* the aqueous cleavage of the Ti-O bond of TiF3-OTi(OH)3 (a cluster model of TiO2) by OH⁻, 3 further explicit waters, etchant at 1 mol/L, hydrolysis: LC-ωPBE-D3(BJ)/SMD//B3LYP-D4 (remark: this method missed its lab check; no saddle was found, so a constrained structure stands in for it; includes the metal's uptake of water; the metal may hold too few waters; forms with a further bridge, which can be much lower, were left out) G(TS) − ΣG(isolated reactants) for Ti–O bond cleavage at 25 °C -52.8 kJ/mol
* wet-chemical step in which aqueous OH⁻ breaks the Si-Cl bond on post-halogen-etch silicon (modeled as the cluster Si(SiH₃)₃-Cl), 2 further explicit waters, etchant at 1 mol/L, direct path with no adduct: r2SCAN-D4/SMD//B3LYP-D4 (remark: this method missed its lab check; no saddle was found, so a constrained structure stands in for it) activation free energy with respect to the isolated reactants at 25 °C (Si–Cl scission with Si–O formation and H transfer) 33.7 kJ/mol
* NH₃-mediated W–O bond hydrolysis in WO₂(OH)–OWO₂OH (WO₃ cluster model) in water, 3 further explicit waters, etchant at 1 mol/L, hydrolysis: r2SCAN-D4/SMD//B3LYP-D4 (remark: this method missed its lab check; the vibrations don't confirm a saddle; includes the metal's uptake of water; the metal may hold too few waters; forms with a further bridge, which can be much lower, were left out) G(TS) − ΣG(isolated reactants) for W–O bond cleavage at 25 °C -51.7 kJ/mol
* the aqueous cleavage of the Sn-O bond of Sn(OH)3-OSn(OH)3 (a cluster model of SnO2) by water, 6 further explicit waters, in pure water, hydrolysis: ωB97M-V/C-PCM//B3LYP-D4 (remark: this method missed its lab check; includes the metal's uptake of water; the metal may hold too few waters; forms with a further bridge, which can be much lower, were left out) G(TS) − ΣG(isolated reactants) for Sn–O bond cleavage at 25 °C -74.6 kJ/mol, Gibbs free energy of the product complex relative to the separated reactants at 25 °C -98.8 kJ/mol
* NH₃-mediated Ti–O bond hydrolysis in Ti(OH)₃–OTi(OH)₃ (TiO₂ cluster model) in water, 3 further explicit waters, etchant at 1 mol/L, hydrolysis: PBE0-D3(BJ)/SMD//B3LYP-D4 (remark: this method missed its lab check; includes the metal's uptake of water; the metal may hold too few waters; forms with a further bridge, which can be much lower, were left out) G(TS) − ΣG(isolated reactants) for Ti–O bond cleavage at 25 °C 33.5 kJ/mol
* Si–H oxidation in Si(SiH₃)₃–H (Si cluster model) by CH3CO3H(aq), 3 further explicit waters, etchant at 1 mol/L, one-step oxidation: ωB97M-V/SMD//B3LYP-D4 (remark: this method missed its lab check) ΔG_TS relative to separated reactants, Si-O formation, H-O formation, Si-H scission, O-O scission and H transfer, 25 °C 143.7 kJ/mol
* rupture of the silicon–oxygen bond of the low-k organosilicate model compound Si(CH₃)₃-OSiH₃ by the combined action of H₃PO₄ and H₃O⁺ in an aqueous medium, 3 further explicit waters, etchant at 1 mol/L, its parts already together, direct path with no adduct: ωB97M-V/C-PCM//B3LYP-D4 (remark: this method missed its lab check) activation free energy with respect to the isolated reactants at 25 °C (Si–O scission with new Si–O bond formation and 2 H transfers) 98.2 kJ/mol, Gibbs free energy of the product complex relative to the separated reactants at 25 °C 39.6 kJ/mol
* Ge-Ge bond oxidation by HO₂⁻ in water (Ge cluster model GeH₂(GeH₃)-GeH₃), 4 further explicit waters, etchant at 1 mol/L, one-step oxidation: ωB97M-V/C-PCM//B3LYP-D4 (remark: this method missed its lab check; probably too high, as this functional overestimates saddles with a long O-O bond) ΔG‡ relative to separated reactants for 2 Ge-O bonds forming, Ge-Ge bond breaking, O-O bond breaking and H transfer, 25 °C 113.7 kJ/mol
* the aqueous cleavage of the Sn-O bond of Sn(OH)3-OIn(OH)2(H2O) (a cluster model of an oxide of In, Ga, Zn or Sn, such as IGZO or ITO) by water, 3 further explicit waters, in pure water, hydrolysis: r2SCAN-D4/SMD//B3LYP-D4 (remark: this method missed its lab check; includes the metal's uptake of water; the metal may hold too few waters; forms with a further bridge, which can be much lower, were left out) G(TS) − ΣG(isolated reactants) for Sn–O bond cleavage at 25 °C -62.5 kJ/mol, Gibbs free energy of the product complex relative to the separated reactants at 25 °C -77.6 kJ/mol
* Si–Si bond oxidation by H₂O₂ in the presence of HCl in water (SiH₂(SiH₃)-SiH₃ cluster model of Si), 3 further explicit waters, etchant at 1 mol/L, its parts already together, one-step oxidation: PBE0-D3(BJ)/SMD//B3LYP-D4 (remark: this method missed its lab check) Gibbs energy barrier ΔG‡ from separated reactants, Si-Si and O-O rupture with 2 Si-O bonds formed and 2 H transfers, 25 °C 125.3 kJ/mol